| compound | symmetry | method | remark | elastic stiffness constant C11 [GPa] | elastic stiffness constant C12 [GPa] | elastic stiffness constant C13 [GPa] | elastic stiffness constant C33 [GPa] | elastic stiffness constant C44 [GPa] |
|---|---|---|---|---|---|---|---|---|
| TiO₂ | P4₂/nmc, #137 | SevenNet-l3i5 (machine-learned potential) | doubtful: the cell is unstable against strain in DFT | 213.5 | 334.0 | 68.68 | 136.5 | -150.0 |